Simulation summary

When the (110) facet of InLa2Ge2 (space group P4/mbm) (top layer a half layer of In, then La) is calculated with r²SCAN, the γ_surf is 0.87 J m-2.